First-principles data

At the r2SCAN level, the MnNi2Zn(100) surface in I4/mmm (3.7 Å thin film) shows an E_vac − EF of 4.39 eV.
According to HSE06, the (001) surface of V6Mo2Mn in C2/m (12.6 Å film) has an E_vac − EF of 3.55 eV.
According to PBEsol, the Mg2Y3Au3Zn(010) surface in Amm2 (19.5 Å thin film) has an E_vac − EF of 3.43 eV.
At the PBEsol level, the VW(001) surface in Imma (17.4 Å thin film) shows an E_vac − EF of 4.90 eV.